Calculated properties

Crystal; Symmetry; Functional; Calculated band gap [eV]; measured
orthorhombic CuSbSeTe; Pnma; HSE06+D3; 1.0; -
triclinic Gd₈Mo₅O₄₈W₇; P1; HSE06; 5.7; -
cinnabar-type HgSe; -; HSEsol; 1.3; HgSe (F-43m): band gap 0.0 eV (zero-gap material)
orthorhombic S₂Si; Pmc2₁; r2SCAN+rVV10; 2.2; -
tetragonal Ag₁₀Hf₃Pd₅Rh₂; P4/mmm; r²SCAN; 0.0; -
orthorhombic GaN₆Ta₃; Cmc2₁; r2SCANh; 1.9; -
monoclinic In₂Se₂Te₃; C2/m; G0W0 with spin-orbit coupling; 1.2; -
BeGa2GeN4; I-4; r2SCAN+rVV10; 3.1; -